DFT results

| Crystal | Case | Functional | Shortest Ti–N bond [angstrom] | Ti-N bond length (max) [angstrom] | Titanium–nitrogen bond distance to the adsorbate [angstrom] |
|---|---|---|---|---|---|
| clean TiN(100) slab | surface Ti atom (bonded to 5 N, and to N of the adsorbate; 0.1 Å below the adsorbate-free surface's top heavy atom; one of 2 alike) beside intact adsorbed SiMe2(NMe2)2, adsorbed at an areal density of 0.86/nm² | r2SCAN+rVV10 | 2.07 | 2.13 | 2.51 |